{"compound": "ZrTa2C3(0 1 0) slab", "space_group": "Immm, orthorhombic", "system": "6.8 Å thin film", "method": "r²SCAN", "remark": "doubtful: it includes the strain energy of another functional's geometry", "surface energy [J/m²]": 1.59}
{"compound": "LaYO3(11-20) slab", "space_group": "P3m1, trigonal", "system": "3.8 Å thin film", "method": "MACE-MPA-0 (machine-learned potential)", "surface energy [J/m²]": 0.93}
{"compound": "RbKCl2", "space_group": "P4/mmm", "system": "(110) surface, 19.7 Å film", "method": "PBE", "surface energy [J/m²]": 0.10}
{"compound": "Al2O3", "space_group": "Pbcn", "system": "(100) surface, 3.5 Å film", "method": "PBE", "surface energy [J/m²]": 1.43, "lab value": "Al2O3 (phase not stated): mean surface energy = 0.905 J/m² (polycrystal)"}
{"compound": "TaNb3", "space_group": "Fm-3m", "system": "(110) surface, 9.4 Å film", "method": "WC", "remark": "doubtful: it includes the strain energy of another functional's geometry", "surface energy [J/m²]": 2.42}
{"compound": "NbW(1 0 0) slab", "space_group": "Cmmm, orthorhombic", "system": "6.4 Å thin film", "method": "SevenNet-0 (machine-learned potential)", "surface energy [J/m²]": 3.42}
{"compound": "WIrO4(1 0 0) slab", "space_group": "Cmmm, orthorhombic", "system": "6.6 Å thin film", "method": "PBE", "surface energy [J/m²]": 1.39}
{"compound": "TaSi2(0 0 1) slab", "space_group": "I4/mmm, tetragonal", "system": "16.3 Å thin film", "method": "PBEsol", "surface energy [J/m²]": 2.13}
{"compound": "Ga3As2Sb(0 1 0) slab", "space_group": "Imm2, orthorhombic", "system": "18.5 Å thin film", "method": "revPBE", "surface energy [J/m²]": 0.48}
{"compound": "corundum-type In2O3", "space_group": "R-3c", "system": "(0001) surface, 4.8 Å film", "method": "PBE", "remark": "doubtful: it includes the strain energy of another functional's geometry", "surface energy [J/m²]": 1.13}
{"compound": "ZrTiO4", "space_group": "Pmn21", "system": "(100) surface, 7.9 Å film", "method": "PBE+U", "remark": "doubtful: it includes the strain energy of another functional's geometry", "surface energy [J/m²]": 0.49}
{"compound": "MnCoNi(11-20) slab", "space_group": "P3m1, trigonal", "system": "3.6 Å thin film", "method": "MACE-MPA-0 (machine-learned potential)", "surface energy [J/m²]": 2.23}